According to r²SCAN, WRuN (P4/nmm, tetragonal) has an average DOS within approximately ±0.2 eV of the Fermi level of 0.676 states/eV per atom.